{"compound": "Cu3Pd3In2SnSb", "space_group": "Pm", "method": "DFT (r2SCAN)", "average DOS within approximately ±0.2 eV of the Fermi level [states/eV per atom]": 0.272}
{"compound": "ZrCo3B2", "space_group": "P6/mmm", "method": "DFT-LDA", "average DOS within approximately ±0.2 eV of the Fermi level [states/eV per atom]": 0.554}
{"compound": "Mn4NiGa5", "space_group": "P4/mmm", "system": "on the lattice of Mn4NiAl5", "method": "DFT (PBEsol)", "average DOS within approximately ±0.2 eV of the Fermi level [states/eV per atom]": 0.481, "spin polarization near E_F [%]": -27.23, "maximum local spin moment [μ_B]": 2.333}
{"compound": "Au5AgSb", "space_group": "P4/mmm", "system": "-1.5% biaxial strain in the (100) plane", "method": "SCAN+rVV10", "average DOS within approximately ±0.2 eV of the Fermi level [states/eV per atom]": 0.401, "elastic strain energy [meV per atom]": 2.629, "avg. in-plane stress (+ = tension) [GPa]": -1.283}
{"compound": "AgSn2InTe4", "space_group": "P2/m", "system": "-1.5% biaxial strain in the (100) plane", "method": "DFT (r2SCAN)", "average DOS within approximately ±0.2 eV of the Fermi level [states/eV per atom]": 0.402, "elastic strain energy [meV per atom]": 2.777, "avg. in-plane stress (+ = tension) [GPa]": -0.977}
{"compound": "WGaP", "space_group": "C2", "system": "+4.5% biaxial strain in the (001) plane, other dimensions held", "method": "optB88-vdW", "average DOS within approximately ±0.2 eV of the Fermi level [states/eV per atom]": 0.335}
{"compound": "ThCr2Ge2", "space_group": "I4/mmm", "system": "at 2.5 GPa", "method": "DFT (PBEsol)", "average DOS within approximately ±0.2 eV of the Fermi level [states/eV per atom]": 0.724, "maximum local spin moment [μ_B]": 2.238}
{"compound": "CrVZrN3", "space_group": "P3m1", "system": "+0.75% biaxial strain in the (0001) plane", "method": "DFT (r2SCAN)", "average DOS within approximately ±0.2 eV of the Fermi level [states/eV per atom]": 0.420, "spin polarization near E_F [%]": 50.30, "maximum local spin moment [μ_B]": 2.570}
{"compound": "CrB-type YSi", "space_group": "Cmcm", "system": "+2.25% shear strain between [001] and [010]", "method": "DFT (r2SCAN)", "average DOS within approximately ±0.2 eV of the Fermi level [states/eV per atom]": 0.479, "⟨v_F⟩ [10⁵ m/s]": 4.672, "elastic strain energy [meV per atom]": 1.870, "σ_shear [GPa]": 1.200}
{"compound": "Sc4As3S", "space_group": "Cmmm", "method": "hybrid DFT (HSE06)", "average DOS within approximately ±0.2 eV of the Fermi level [states/eV per atom]": 0.191}
{"compound": "Sc3Rh2Ag3", "space_group": "P-62m", "system": "on the lattice of Sc3Co2Ag3", "method": "DFT-LDA", "average DOS within approximately ±0.2 eV of the Fermi level [states/eV per atom]": 0.541}
{"compound": "Au7Cu2", "space_group": "C2/m", "method": "AM05", "average DOS within approximately ±0.2 eV of the Fermi level [states/eV per atom]": 0.304}
{"compound": "Hf3ZrSb4O2", "space_group": "Amm2", "method": "vdW-DF2", "average DOS within approximately ±0.2 eV of the Fermi level [states/eV per atom]": 0.173}
{"compound": "Nb3B4", "space_group": "Immm", "system": "-1% biaxial strain in the (100) plane", "method": "MS0", "average DOS within approximately ±0.2 eV of the Fermi level [states/eV per atom]": 0.279}
{"compound": "Ru3As", "space_group": "Pm-3n", "system": "on the lattice of Fe3As", "method": "DFT (r2SCAN)", "average DOS within approximately ±0.2 eV of the Fermi level [states/eV per atom]": 1.203}
{"compound": "Co3Pt2PdNi2", "space_group": "Pmmm", "method": "DFT (r2SCAN)", "average DOS within approximately ±0.2 eV of the Fermi level [states/eV per atom]": 0.794, "spin polarization near E_F [%]": -63.97, "maximum local spin moment [μ_B]": 2.097}
{"compound": "CoNiGe2Si2", "space_group": "R3m", "method": "DFT (r2SCAN)", "average DOS within approximately ±0.2 eV of the Fermi level [states/eV per atom]": 0.189}
{"compound": "FeSi-type PtAl", "system": "+1.5% uniaxial strain along [110], other dimensions held", "method": "DFT (PBEsol)", "average DOS within approximately ±0.2 eV of the Fermi level [states/eV per atom]": 0.208, "elastic strain energy [meV per atom]": 3.047, "tension-positive uniaxial stress [GPa]": 4.359}
{"compound": "gray arsenic", "space_group": "R-3m", "system": "at 2 GPa", "method": "rVV10", "average DOS within approximately ±0.2 eV of the Fermi level [states/eV per atom]": 0.087}
{"compound": "CdIr2Ga2", "space_group": "P4/mbm", "method": "WC", "average DOS within approximately ±0.2 eV of the Fermi level [states/eV per atom]": 0.266}
{"compound": "Fe5Co2Pt2Ni", "space_group": "P4mm", "system": "+2.4% biaxial strain in the (100) plane", "method": "DFT (PBEsol)", "average DOS within approximately ±0.2 eV of the Fermi level [states/eV per atom]": 0.848, "spin polarization near E_F [%]": -57.93, "maximum local spin moment [μ_B]": 2.891, "elastic strain energy [meV per atom]": 15.52, "avg. in-plane stress (+ = tension) [GPa]": 8.540}
{"compound": "Y2Fe3RuGe4", "space_group": "C222", "method": "DFT (PBEsol)", "average DOS within approximately ±0.2 eV of the Fermi level [states/eV per atom]": 0.917, "spin polarization near E_F [%]": -41.05, "maximum local spin moment [μ_B]": 0.882}
{"compound": "Ta3MoN2", "space_group": "P3m1", "system": "-1.5% biaxial strain in the (0001) plane", "method": "rMS-RPBEl", "average DOS within approximately ±0.2 eV of the Fermi level [states/eV per atom]": 0.498, "elastic strain energy [meV per atom]": 4.681, "avg. in-plane stress (+ = tension) [GPa]": -3.765}
{"compound": "Ir3Pt2Al5", "space_group": "P4/mmm", "system": "-2% biaxial strain in the (001) plane", "method": "vdW-DF-C09", "average DOS within approximately ±0.2 eV of the Fermi level [states/eV per atom]": 0.246}
{"compound": "Hf6RhPb2", "space_group": "P-62m", "system": "-1% uniaxial strain along [0001]", "method": "DFT (PBEsol)", "average DOS within approximately ±0.2 eV of the Fermi level [states/eV per atom]": 0.796, "tension-positive uniaxial stress [GPa]": -0.965}
{"compound": "TaNbPd3", "space_group": "P4mm", "system": "on the lattice of TaNbNi3", "method": "vdW-DF-C09", "average DOS within approximately ±0.2 eV of the Fermi level [states/eV per atom]": 0.674}
{"compound": "B5PBi2Sb2", "space_group": "I-4m2", "method": "DFT (r2SCAN)", "average DOS within approximately ±0.2 eV of the Fermi level [states/eV per atom]": 0.030}
{"compound": "Sr2Ni3Sb4", "space_group": "P-4m2", "method": "DFT-LDA", "average DOS within approximately ±0.2 eV of the Fermi level [states/eV per atom]": 0.499}
{"compound": "Y6NiGe2", "space_group": "P-62m", "system": "-1% biaxial strain in the (10-10) plane", "method": "hybrid DFT (HSE06)", "average DOS within approximately ±0.2 eV of the Fermi level [states/eV per atom]": 1.040}
{"compound": "Nb4V2Mo3", "space_group": "P-3m1", "system": "+2% biaxial strain in the (0001) plane, other dimensions held", "method": "DFT (PBEsol)", "average DOS within approximately ±0.2 eV of the Fermi level [states/eV per atom]": 1.060, "avg. in-plane stress (+ = tension) [GPa]": 8.360}
{"compound": "CoBiO3", "space_group": "Pm-3m", "method": "r2SCAN+SOC", "average DOS within approximately ±0.2 eV of the Fermi level [states/eV per atom]": 0.189, "maximum local spin moment [μ_B]": 0.029, "measured": "CoBiO3 (tetragonal perovskite, P4mm): ordered moment 3.24 μB (for Co, 5 K, neutron powder diffraction)"}
{"compound": "FeSn4", "space_group": "P4/mcc", "method": "WC", "remark": "doubtful", "average DOS within approximately ±0.2 eV of the Fermi level [states/eV per atom]": 0.439}